{"compound": "C2 Ca1 O6 Zn1", "space_group": "R32", "system": "NM calculation", "method": "r2SCAN", "E_f [eV/atom]": -2.0}
{"compound": "selenium (Se)", "space_group": "C2/c", "method": "PBE", "E_f [eV/atom]": 0.1, "observed": "Se (amorphous): formation enthalpy = 5 kJ/mol (relative to trigonal Se)"}
{"compound": "Rb1 Tb1 Te2", "space_group": "R-3m", "method": "PBE", "E_f [eV/atom]": -1.4}
{"compound": "Cd1 In1 Ni2", "space_group": "Fm-3m", "method": "r2SCAN", "E_f [eV/atom]": 0.0}
{"compound": "Cr1 F4 K3 S2", "space_group": "P-1", "method": "r²SCAN+rVV10", "E_f [eV/atom]": -2.4}
{"compound": "F5 K1 Se1", "space_group": "I4mm", "method": "PBE0", "E_f [eV/atom]": -2.1}
{"compound": "In1 Rb1 Sn2 Te6", "space_group": "P1", "method": "r²SCAN+rVV10", "E_f [eV/atom]": -0.4}
{"compound": "Bi1 I1 Po1", "space_group": "P3m1", "method": "r²SCAN+rVV10", "E_f [eV/atom]": -0.4}
{"compound": "YbMg2As2", "space_group": "P-3m1", "method": "r2SCAN", "E_f [eV/atom]": -1.1}
{"compound": "RbInCrF4", "space_group": "Cm", "method": "r²SCAN+U", "E_f [eV/atom]": -2.5}
{"compound": "B1 La1 Ru1", "space_group": "P4/nmm", "system": "NM calculation", "method": "PBE", "E_f [eV/atom]": -0.3}
{"compound": "Cd2 Na6 S5", "space_group": "Imm2", "method": "r2SCAN", "E_f [eV/atom]": -1.1}
{"compound": "Br3 H1 Si1", "space_group": "P6_3", "method": "r²SCAN+D4", "E_f [eV/atom]": -0.7}
{"compound": "Li2Rh3In2", "space_group": "R-3m", "method": "r²SCAN+rVV10", "E_f [eV/atom]": -0.3}
{"compound": "TlSe", "space_group": "R-3m", "method": "r2SCAN", "E_f [eV/atom]": -0.3, "observed": "TlSe (tetragonal, I4/mcm): formation enthalpy = -61.1 kJ/mol (298 K)"}
{"compound": "As5 Pt7 Y8", "space_group": "P4/mmm", "method": "r2SCAN", "E_f [eV/atom]": -1.4}